{"compound": "α-silver antimony disulfide", "space_group": "C2/c, No. 15", "method": "r2SCAN+rVV10", "change of the mean refractive index with pressure [10⁻³ per GPa]": 126.66, "largest stress-optic coefficient [per TPa]": 195.25, "largest acousto-optic figure of merit for longitudinal sound [10⁻¹⁵ s³/kg]": 1150.18, "largest Brillouin figure n⁷p²/ρv [10⁻⁹ m² s/kg]": 19590}
{"compound": "tetragonal NH4In4Br5", "space_group": "P-4, No. 81", "method": "r2SCAN+rVV10", "change of the mean refractive index with pressure [10⁻³ per GPa]": 87.56, "largest stress-optic coefficient [per TPa]": 88.78, "largest acousto-optic figure of merit for longitudinal sound [10⁻¹⁵ s³/kg]": 528.33, "largest Brillouin figure n⁷p²/ρv [10⁻⁹ m² s/kg]": 2175}
{"compound": "CsNa2Ge2Cl7", "space_group": "Fmm2", "method": "r2SCAN meta-GGA", "change of the mean refractive index with pressure [10⁻³ per GPa]": 68.24, "largest stress-optic coefficient [per TPa]": 48.99, "largest acousto-optic figure of merit for longitudinal sound [10⁻¹⁵ s³/kg]": 138.72, "largest Brillouin figure n⁷p²/ρv [10⁻⁹ m² s/kg]": 2294}
{"compound": "tetragonal BaPbW2O8", "space_group": "I-4, No. 82", "method": "r2SCAN+rVV10", "change of the mean refractive index with pressure [10⁻³ per GPa]": 10.92, "largest stress-optic coefficient [per TPa]": 9.96, "largest acousto-optic figure of merit for longitudinal sound [10⁻¹⁵ s³/kg]": 9.98, "largest Brillouin figure n⁷p²/ρv [10⁻⁹ m² s/kg]": 233}
{"compound": "monoclinic Cu5Ga3Al2Se9S", "space_group": "C2, No. 5", "method": "r2SCAN meta-GGA", "change of the mean refractive index with pressure [10⁻³ per GPa]": -11.22, "largest stress-optic coefficient [per TPa]": 33.64, "largest acousto-optic figure of merit for longitudinal sound [10⁻¹⁵ s³/kg]": 39.46, "largest Brillouin figure n⁷p²/ρv [10⁻⁹ m² s/kg]": 221.6}
{"compound": "monoclinic Zr2TiO6", "space_group": "P21/c, No. 14", "method": "r2SCAN meta-GGA", "change of the mean refractive index with pressure [10⁻³ per GPa]": 2.15, "largest stress-optic coefficient [per TPa]": 9.37, "largest acousto-optic figure of merit for longitudinal sound [10⁻¹⁵ s³/kg]": 2.43, "largest Brillouin figure n⁷p²/ρv [10⁻⁹ m² s/kg]": 272.5}
{"compound": "rhombohedral rubidium germyl", "space_group": "R3m, No. 160", "method": "r2SCAN+rVV10", "change of the mean refractive index with pressure [10⁻³ per GPa]": 108.36, "largest acousto-optic figure of merit for longitudinal sound [10⁻¹⁵ s³/kg]": 323.47, "largest Brillouin figure n⁷p²/ρv [10⁻⁹ m² s/kg]": 3223.9}
{"compound": "triclinic ordered Cs2Te1.5S1.5", "space_group": "P1, No. 1", "method": "r2SCAN meta-GGA", "change of the mean refractive index with pressure [10⁻³ per GPa]": 131.64, "largest stress-optic coefficient [per TPa]": 168.11, "largest acousto-optic figure of merit for longitudinal sound [10⁻¹⁵ s³/kg]": 1250.46, "largest Brillouin figure n⁷p²/ρv [10⁻⁹ m² s/kg]": 6608.9}
{"compound": "orthorhombic CsDyCdSe3", "space_group": "Cmcm, No. 63", "method": "r2SCAN+rVV10", "change of the mean refractive index with pressure [10⁻³ per GPa]": 33.12, "largest stress-optic coefficient [per TPa]": 16.81, "largest acousto-optic figure of merit for longitudinal sound [10⁻¹⁵ s³/kg]": 61.90, "largest Brillouin figure n⁷p²/ρv [10⁻⁹ m² s/kg]": 551.8}
{"compound": "monoclinic ordered RbBr0.5Cl2.5", "space_group": "P21/m, No. 11", "method": "r2SCAN meta-GGA", "change of the mean refractive index with pressure [10⁻³ per GPa]": 57.61, "largest stress-optic coefficient [per TPa]": 89.92, "largest acousto-optic figure of merit for longitudinal sound [10⁻¹⁵ s³/kg]": 125.93, "largest Brillouin figure n⁷p²/ρv [10⁻⁹ m² s/kg]": 1511}
{"compound": "rhombohedral KCu3S2", "space_group": "R-3m, No. 166", "method": "r2SCAN+rVV10", "change of the mean refractive index with pressure [10⁻³ per GPa]": 62.57, "largest stress-optic coefficient [per TPa]": 28.98, "largest acousto-optic figure of merit for longitudinal sound [10⁻¹⁵ s³/kg]": 132.98, "largest Brillouin figure n⁷p²/ρv [10⁻⁹ m² s/kg]": 3186}
{"compound": "rhombohedral potassium metaniobate", "method": "r2SCAN meta-GGA", "change of the mean refractive index with pressure [10⁻³ per GPa]": 12.69, "largest acousto-optic figure of merit for longitudinal sound [10⁻¹⁵ s³/kg]": 39.49, "largest Brillouin figure n⁷p²/ρv [10⁻⁹ m² s/kg]": 1950.4}
{"compound": "schiavinatoite (NbBO4)", "method": "r2SCAN+rVV10", "change of the mean refractive index with pressure [10⁻³ per GPa]": -1.55, "largest stress-optic coefficient [per TPa]": 7.81, "largest acousto-optic figure of merit for longitudinal sound [10⁻¹⁵ s³/kg]": 0.84, "largest Brillouin figure n⁷p²/ρv [10⁻⁹ m² s/kg]": 127}
{"compound": "monoclinic Sn2SiS4", "space_group": "P21/c, No. 14", "method": "r2SCAN+rVV10", "change of the mean refractive index with pressure [10⁻³ per GPa]": 151.27, "largest stress-optic coefficient [per TPa]": 51.9, "largest acousto-optic figure of merit for longitudinal sound [10⁻¹⁵ s³/kg]": 492.58, "largest Brillouin figure n⁷p²/ρv [10⁻⁹ m² s/kg]": 9751.6}
{"compound": "triclinic CsI2Cl5", "space_group": "P-1, No. 2", "method": "r2SCAN+rVV10", "change of the mean refractive index with pressure [10⁻³ per GPa]": 99.60, "largest acousto-optic figure of merit for longitudinal sound [10⁻¹⁵ s³/kg]": 449.87, "largest Brillouin figure n⁷p²/ρv [10⁻⁹ m² s/kg]": 3301.4}
{"compound": "orthorhombic Cs4TeI2", "space_group": "Cmmm, No. 65", "method": "r2SCAN+rVV10", "change of the mean refractive index with pressure [10⁻³ per GPa]": 135.35, "largest stress-optic coefficient [per TPa]": 44.99, "largest Brillouin figure n⁷p²/ρv [10⁻⁹ m² s/kg]": 746}
{"compound": "KAlTaN3", "space_group": "Cc", "method": "r2SCAN+rVV10", "change of the mean refractive index with pressure [10⁻³ per GPa]": 0.55, "largest stress-optic coefficient [per TPa]": 9.97, "largest acousto-optic figure of merit for longitudinal sound [10⁻¹⁵ s³/kg]": 1.86, "largest Brillouin figure n⁷p²/ρv [10⁻⁹ m² s/kg]": 73.0}
{"compound": "orthorhombic Cs2Te2S", "space_group": "Pnma, No. 62", "method": "r2SCAN meta-GGA", "change of the mean refractive index with pressure [10⁻³ per GPa]": 214.09, "largest acousto-optic figure of merit for longitudinal sound [10⁻¹⁵ s³/kg]": 5756.19, "largest Brillouin figure n⁷p²/ρv [10⁻⁹ m² s/kg]": 4134.8}
{"compound": "monoclinic TlGaO2", "space_group": "C2, No. 5", "method": "r2SCAN+rVV10", "change of the mean refractive index with pressure [10⁻³ per GPa]": 16.31, "largest acousto-optic figure of merit for longitudinal sound [10⁻¹⁵ s³/kg]": 40.66, "largest Brillouin figure n⁷p²/ρv [10⁻⁹ m² s/kg]": 1025.7}